{"formula": "Rh10SnPb", "sg": "C2/m", "case": "uniaxial strain ∥ [100]: +2%, transverse dimensions constant", "xc": "DFT-PBEsol", "N(E) within ~0.4 eV of E_F [states/eV per atom]": 1.277, "strain energy per atom [meV per atom]": 6.335, "uniaxial normal stress (compression negative) [GPa]": 6.550}
{"formula": "Ta3NbPd8", "sg": "C2/m", "xc": "LDA (VWN)", "N(E) within ~0.4 eV of E_F [states/eV per atom]": 0.602}